Simulation summary

| Crystal | Symmetry | System | Theory | Remark | Result |
|---|---|---|---|---|---|
| the gas-phase dissociative electron attachment e⁻ + AlCl2(NiPr2) → AlCl(NiPr2) + Cl⁻ | - | - | PBE0-D3(BJ)//ωB97X-D3(BJ) | not checked against measurements | thermochemical threshold energy at 0 K 1.45 eV |
| H-terminated Si(100)-(2×1) (one H per dimer atom) | - | etch step (*O)2(*SiH)SiH + H2O2(g) → (*O)(*SiH)SiH(OH) + *OOH (H2O2 breaking the Si-O back bond; O inserted in two of its back bonds), computational cell spanning 1.18 nm² in the surface plane | HSE06-D3(BJ)//r2SCAN+rVV10 | its k-points omit Γ, so the gap may be too wide | calculated gap of the thin slab with its surface states (before the step) 2.23 eV; highest occupied level of the slab (before the step, relative to vacuum) -5.53 eV; lowest unoccupied level of the slab (before the step, relative to vacuum) -3.29 eV; calculated gap of the thin slab with its surface states (after the step, with any gaseous product gone) 2.27 eV; highest occupied level of the slab (after the step, with any gaseous product gone, relative to vacuum) -5.88 eV; lowest unoccupied level of the slab (after the step, with any gaseous product gone, relative to vacuum) -3.61 eV |
| the gas-phase dissociation Rh(C5Me5)(CO)2⁺ → Rh(CO)2⁺ + C5Me5 | - | - | ωB97M-V//ωB97X-D3(BJ) | not checked against measurements; a ground state's spin is unsure | dissociation energy at 0 K 4.80 eV |
| clean Mo(110) surface | - | full inhibitor layer of pyrrole (bound by pyrrole → C4H4N* + ½ H2), A = 1.54 nm², θ = 4.6 molecules nm⁻² | r2SCAN+rVV10 | the full layer is unfavourable at 200 °C and 100 Pa | work function 3.50 eV |
| interstitial O in a non-crystalline In-Ga-Zn mixed oxide (In:Ga:Zn = 1:3:6 by moles of metal) | - | at a site where it rests at charge 0 as a peroxide ion, with O bonded to Ga at 1.92 Å, Zn at 2.13 Å, Zn at 2.19 Å, and O bonded to Zn at 2.08 Å, Ga at 2.08 Å, Fermi level at the conduction band minimum, against ½O2 | HISS | a learned potential made the glass; not checked against measurements, and a related check on crystals missed; one site in one model | formation energy (charge 0) 1.01 eV |
| one Sr atom on a free-standing h-BN sheet, one layer thick, with a 21.8° grain boundary built from 5-7 dislocation cores with B-B bonds | - | landing site when arriving from above | r2SCAN+rVV10 | this method missed its lab check | height above the sheet's mid-plane 2.70 Å |
| product complex of the gas-phase protolysis Ni(acac)2 + HCl → Ni(acac)Cl + Hacac | - | triplet; Hacac: acetylacetone (enol), acac: acetylacetonate | ωB97X-D3(BJ) | a ground state's spin is unsure | entropy at 298 K and 1 bar relative to the separated reactants -134.3 J/(mol K) |
| isolated neutral Ba–Pb atom pair | - | lowest-energy state found, classical scattering from the repulsive branch, as a function of c.m. collision energy | scalar-relativistic ωB97M-V | not checked against measurements | momentum-transfer cross section (at 100 eV) 6.52 Å²; momentum-transfer cross section (at 300 eV) 4.14 Å²; momentum-transfer cross section (at 1000 eV) 2.39 Å²; momentum-transfer cross section (at 3000 eV) 1.33 Å² |
| WF6 adsorbed on amorphous SiO2 with 4.1 Si-CH3 per nm² | - | coverage 0.69 per nm², intact | r2SCAN+rVV10 | one small patch, and a learned potential made the glass | deformation energy of the surface 0.05 eV; deformation energy of the adsorbate 0.01 eV; interaction energy of the deformed adsorbate and surface -0.54 eV; nonlocal dispersion term of the adsorption energy -0.39 eV |
| gas-phase oxidative addition Pt(acac)2 + HCl → PtH(acac)2Cl | - | acac: acetylacetonate | ωB97X-D3(BJ) | a species has a lower, rearranged form | Hirshfeld charge on the Pt in the product 0.58 e |
| gas-phase reaction Hf(OMe)3(OiPr) → HfH(OMe)3 + Me2CO | - | - | PBE0-D3(BJ) | not checked against measurements; the saddle lies below the separated products | activation enthalpy at 298 K (one step) 183.9 kJ/mol; activation entropy at 298 K and 1 bar (one step) -13 J/(mol K) |
| non-crystalline InGaZnO4 | - | O atom (bonded to 1 In, 1 Ga and 2 Zn; 3.11 Å from the defect) at interstitial H (charge +1; as a hydroxyl; nearest metals Ga at 2.4 Å, Zn at 2.5 Å, In at 2.7 Å, Ga at 2.8 Å and In at 3.1 Å) | DFT-r2SCAN | such values missed their lab check; a learned potential made the glass | quadrupole coupling C_Q of ¹⁷O 3.69 MHz; field-gradient asymmetry η 0.80 |
| rock salt AlN with Mg on 12.5% of the cation sites and Si on 12.5% of the cation sites | - | stress-free, one quasi-random Al36Mg6Si6N48 cell | r2SCAN+rVV10 | - | volume per cation site 16.53 Å³ |
| amorphous Ga-Zn oxide (Ga:Zn = 5:1) | - | O atom (bonded to 2 Ga; 3.11 Å from the defect) at interstitial H (charge +1; as a hydroxyl; nearest metals Ga at 2.3 Å, Ga at 2.4 Å, Zn at 2.4 Å, Ga at 2.7 Å and Ga at 2.8 Å) | HSE06 on r2SCAN geometries | such values missed their lab check; a learned potential made the glass; the sign means little, as η is near 1 | quadrupole coupling C_Q of ¹⁷O -5.07 MHz |
| the aqueous cleavage of the Si-N bond of Si(NHSiH3)3-NH2 (a cluster model of silicon nitride) by HF with H3PO4 | - | 3 further explicit waters, etchant at 1 mol/L, its parts already together, associative path | ωB97M-V/SMD//B3LYP-D4 | this method missed its lab check | electronic energy of the product complex relative to the separated reactants -152.3 kJ/mol |
| CuAu-I ordered In0.5Ga0.5As | - | Ni(i) diffusion, an ordered alloy, path: the lowest for long-range travel, charge 0 | DFT-PBEsol | a rival form or path lies close; not checked against measurements | lowest principal value of the saddle's elastic dipole less the ground state's orientation average (positive if it expands the crystal) -1.7 eV; middle principal value of the saddle's elastic dipole less the ground state's orientation average (positive if it expands the crystal) -1.3 eV; highest principal value of the saddle's elastic dipole less the ground state's orientation average (positive if it expands the crystal) 0.9 eV |
| bare Ru(0001) | - | W atom (in F4W; bonded to 4 F, and to Ru of the surface) of the adsorbed product of the step WF5* → WF4* + F* (earlier: WF6 dissociates at its bond to F), coverage 0.99 per nm² | RPBE ΔSCF on r2SCAN+rVV10 geometries | its lab check passed, but had no case like this; its calibration, in a metal, may not carry over; the product may have lower forms; less sure for a transition metal in a compound | core-level W 4f7/2 binding energy (from the Fermi level, calibrated to one measured line) 33.54 eV |
| amorphous Si3N4 with 4.3 NH2 and 4.3 NH per nm², carrying the product of Ru(tmm)(CO)3 → Ru(tmm)(CO)2* + CO | - | reaction Ru(tmm)(CO)2* + H2 → RuH(CO)2(tmm·H)* (and then RuC6H8O2 leaves to the gas), cell footprint 1.16 nm² | optB88-vdW//r2SCAN+rVV10 | not checked against measurements; its edge-sharing tetrahedra may be unusually reactive; one patch of a glass that a learned potential made; the slab has a lower form | activation barrier (from the adsorbed state) 0.95 eV; transition-state energy (relative to the separated reactants) 0.83 eV; reaction energy (from the separated reactants to the adsorbed products, with the surface annealed) -0.18 eV; reaction energy (from the separated reactants to the separated products, with the surface annealed) 0.54 eV; desorption energy of the gaseous product 0.72 eV |
| dissociation of an isolated NH2OH molecule into HONH and H⁻ upon capture of a free electron | - | parent molecule: hydroxylamine | CCSD(T)//ωB97X-D3(BJ) | not checked against measurements | thermochemical threshold energy at 0 K 2.86 eV |
| GaSb | F-43m | slip by 1/2[1-10] on (111), in the glide set | DFT-r2SCAN | not checked against measurements | unstable stacking fault energy (also relaxed sideways) 1114 mJ/m²; fraction of the slip at the energy's maximum (also relaxed sideways) 0.25 |
| Cl on O's site in amorphous Ga-Zn oxide (Ga:Zn = 1:1) | - | at an O site originally bonded to Ga at 1.84 Å, Ga at 1.86 Å, Zn at 1.94 Å, Fermi level at the conduction band minimum, against ½Cl2 and ½O2 | HISS | a learned potential made the glass; not checked against measurements; one site in one model; includes a lasting rearrangement of the glass | formation energy (charge -1) 2.74 eV |
| amorphous indium gallium zinc oxide with an atomic ratio of In:Ga:Zn = 3:1:1 | - | Zn atom (with a share of the trapped electrons; neighbours O at 1.89, 1.98 and 2.27 Å; nearest metal Ga at 2.33 Å; 1.76 Å from the defect) at an O vacancy holding one H (charge -1; as H on metal; the missing O was bonded to 2 In and 1 Zn; nearest metals Ga at 1.1 Å, Zn at 1.8 Å, Zn at 2.0 Å, In at 3.3 Å and Zn at 3.4 Å) | LAK ΔSCF on r2SCAN geometries | not checked against measurements; a learned potential made the glass; it may ionize in a larger cell; metals trap two of the electrons, and in HSE06 such forms are almost never as stable as charge +1; without the cell's charged background, about 0.2 eV higher per unit of positive charge | core-level Zn 2p binding-energy shift (relative to its element's mean in the defect-free film) -0.16 eV |
| hydroxylated monoclinic ZrO2(-111), with 4.5 bridging OH per nm² | - | reaction O-H* + Hf(NMe2)4 → O-Hf(NMe2)3* + HNMe2 (Hf(NMe2)4 = tetrakis(dimethylamido)hafnium) at a full inhibitor layer of butanethiol (bound by BuSH + OH* → C4H9S* + H2O; 3.0 per nm²), 1.33 nm² cell, gas at 10 Pa | transition-state theory on r2SCAN+rVV10 | not checked against measurements; with estimated vibrations | log10 of the prefactor of the reaction from the adsorbed state in s⁻¹ (250 °C) 7.1; log10 of the rate constant of the reaction from the adsorbed state in s⁻¹ (250 °C) -4.7 |
| amorphous Si2N2O (1.7 NH2/nm², 3.4 OH/nm², 3.4 NH/nm²) | - | reaction N-H* + PCl3 → N-PCl2* + HCl, 1.18 nm² slab cell, gas phase at 10 Pa | transition-state theory on optB88-vdW//r2SCAN+rVV10 | r2SCAN+rVV10 missed its lab check on sticking probabilities; its edge-sharing tetrahedra may be unusually reactive; one patch of a glass that a learned potential made; the adsorbed by-product has given its proton to another atom; the saddle covers only part of the step; the slab has a lower form | log10 of the reverse rate constant in s⁻¹ (250 °C) 0.6 |
| hydroxylated anatase TiO2(001), with 4.7 terminal OH per nm² | - | reaction O-Ti(OiPr)3* + O3 → O-Ti(OiPr)2(OCMe2-OOOH)* (oxidant's insertion; following O-H* + Ti(OiPr)4 → O-Ti(OiPr)3* + iPrOH; the grafted Ti is bonded to one O and one OH of the surface), 1.28 nm² cell | RPBE//r2SCAN+rVV10 | not checked against measurements | adsorption energy before reaction (negative if bound) 0.38 eV; reaction energy (from the separated reactants to the product) -1.67 eV |
| monoclinic HfO2(-111) hydroxylated to 2.3 bridged and 2.3 terminal OH groups/nm² | - | surface O atom (bonded to 3 Hf, and to Si of the adsorbate; 1.3 Å below the adsorbate-free surface's top heavy atom) beside reacted SiCl2 (split into ClSi (on Hf and O) and Cl (on Hf)), surface concentration Γ = 0.76 nm⁻² | r2SCAN on r2SCAN+rVV10 geometries | other products may be lower | Bader charge of O (ground state) -1.52 e; Bader charge of O (with the core hole, counting its charge) -0.92 e |
| Si(001) 2×1 surface, H-terminated away from the reaction site, with one Ga atom immediately beneath the site | - | reaction Ge2H6(g) → GeH3* + GeH3* (dissociative adsorption) at the two atoms of one dimer (bare Si and bare Si), cell cross-section 2.36 nm² parallel to the surface | r2SCAN+rVV10 | not checked against measurements; other bonds change too; the product isn't quite the equation's | reaction energy (from the separated reactants to the product) -0.79 eV |
| gas-phase reaction CHF3 → CHF2 + F | - | - | ωB97M(2)//PBE0-D3(BJ) | - | bond dissociation enthalpy at 298 K 527.6 kJ/mol |
| the reactant complex of the gas-phase protolysis AlF3 + (CH3)2NNH2 → Al(CH3N(CH3)NH)F2 + HF | - | singlet | PW6B95-D3(BJ)//ωB97X-D3(BJ) | not checked against measurements | enthalpy at 298 K relative to the separated reactants -182.2 kJ/mol |
| the reaction Ti(N(CH3)2)2Cl2* → Ti(CH3NCH2)(N(CH3)2)Cl2* + H* on N/Ti-terminated TiN(100) | - | - | RPBE//rev-vdW-DF2 | this method puts whole depositions too far uphill | reaction energy (each species adsorbed separately) 0.81 eV |
| reaction cyclo[CH2CH2CHCHCH]* → CpH* + H* on Si-terminated HfSi(210) (axes b < c < a) | - | - | rev-vdW-DF2 | - | C-H distance in the transition state (breaking bond) 1.64 Å; magnitude of the transition state's imaginary frequency (rigid slab) 680 cm-1; net Bader charge on the adsorbate in the transition state -0.66 e; zero-point correction to the forward barrier -0.12 eV |
| the (11-23) twin boundary in WC-type MoP | - | - | DFT-r2SCAN | not checked against measurements | grain boundary energy 1.920 J/m²; excess volume per area 0.34 Å |